Calculated properties

When Lu6O3N2 (C2/m) (-0.75% biaxial strain in the (100) plane) is calculated with HSE, the calculated band gap is 0.0 eV.